Simulation summary

compound, space group, case, theory, remark, result
orthorhombic Sn3Sb (tin antimonide), "Pmmm, no. 47", -, AM05, doubtful, Fermi velocity averaged over the Fermi surface 9.281 10⁵ m/s
cubic dimagnesium titanate, "Fd-3m, no. 227", on the lattice of Mg2SiO4, rev-vdW-DF2, -, "calculated direct gap Eg,dir 4.870 eV"
trigonal AlAsPTl, "P3m1, no. 156", -, GGA-PBEsol, without LO-TO splitting, maximum zone-center phonon frequency (no LO-TO splitting) 402 cm-1
tetragonal AuBi3 intermetallic, "P4/mmm, no. 123", -, DFT-LDA, -, heat of formation 0.15 eV/atom